When CaFeO2 (P4/mmm) is calculated with r2SCAN meta-GGA, the largest spin moment on one atom is 3.647 μB.
When the (101) surface of Ca1 Ir3 Ti2 (P4/mmm) (8.7 Å thick) is calculated with PET-MAD-S 1.6 (machine-learned potential), the surface energy is 2.41 J/m2.
We ran HISS on the (100) surface of SrTe3 (P-421m) (7.8 Å film) and found that its ionization energy is 5.93 eV.
When the (101) surface of Hf5 Mo1 Ru4 (P4/mmm) (9.5 Å thick) is calculated with vdW-DF-C09, the density of states within about 0.2 eV of the Fermi level is 0.613 states/eV per atom.